Within r2SCAN, Ru2Ni2Cu3 in R3m is found to have a density of states within about 0.4 eV of the Fermi level of 0.998 states/eV per atom.
H substituting for N (site 4 of 4) in Hf3Ti4N7 in R-3m (4.76% H) was studied in r2SCAN, where its density of states within about 0.4 eV of the Fermi level equals 0.359 states/eV per atom.